(100)-oriented MgO with a clean surface, ligand transfer O* + BBr3 → O-BBr2* + Br*, which hands Br to a top Mg atom (originally bonded to 5 O), 1.41 nm^2 surface supercell | r2SCAN+rVV10 (remark: the saddle may be that of another motion) | interatomic Br-Mg distance in the activated complex (bond made by the reaction): 3.02 Å | interatomic B-O distance in the activated complex (bond made by the reaction): 1.33 Å | interatomic B-Br distance in the activated complex (bond cleaved by the reaction): 4.73 Å | lower limit of the imaginary vibrational frequency at the transition state: 21 1/cm